Computed values

layered alpha-AlLiO2, (0001)-plane biaxial strain: +1%
functional: WC
energy relative to the unstrained cell: 2.402 meV/atom
mean in-plane stress, positive in tension: 4.563 GPa

trigonal Al2In3ScN6 (No. 156), uniaxial strain ∥ [0001]: +4.5%
functional: PET-OMAD-S (machine-learned potential)
energy relative to the unstrained cell: 18.37 meV/atom
uniaxial stress, positive in tension: 9.866 GPa

4H-SiC (P63mc), +2.4% biaxial strain in the (0001) plane
functional: PET-MAD-S 1.6 (machine-learned potential)
energy relative to the unstrained cell: 19.69 meV/atom
mean in-plane stress, positive in tension: 12.20 GPa

monoclinic Sn2Hf2S7Se (No. 8), uniaxially strained by +3% along [001], zero transverse strain
functional: SevenNet-l3i5 (machine-learned potential)
energy relative to the unstrained cell: 4.098 meV/atom
uniaxial stress, positive in tension: 1.716 GPa

cubic PtK2H6 (No. 225), (110)-plane biaxial strain: +2.4%
functional: DFT (PBE)
energy relative to the unstrained cell: 0.714 meV/atom
mean in-plane stress, positive in tension: 0.720 GPa

orthorhombic Pb2MgS2Se (No. 44), (001)-plane biaxial strain: -1.5%
functional: DFT (PBEsol)
energy relative to the unstrained cell: 3.953 meV/atom
mean in-plane stress, positive in tension: -1.747 GPa

W2MoS3Se3, sheet, +1% biaxial strain in its plane
functional: GFN1-xTB (tight binding)
energy relative to the unstrained cell: 2.254 meV/atom
mean in-plane stress, positive in tension: 1.149 N/m

monoclinic ordered Sc0.75In0.25N (No. 12), (001)-plane biaxial strain: -1%
functional: DFT-LDA
energy relative to the unstrained cell: 3.246 meV/atom
mean in-plane stress, positive in tension: -4.682 GPa